Calculated properties

hydroxylated rutile SnO2(110), with 4.7 terminal OH and 4.7 bridging OH per nm², ordered monolayer of the aminosilane C12H29NSi (O-H* + R-SiMe2(NMe2) → O-SiMe2R* + HNMe2, R = octyl), areal density 3.11 nm⁻², 2-molecule supercell; r2SCAN+rVV10 on rev-vdW-DF2 geometries (remark: not checked against measurements; sensitive to the slab's thickness); energy of reaction per attached molecule starting from the unfunctionalised substrate and the gas (negative if downhill): -0.79 eV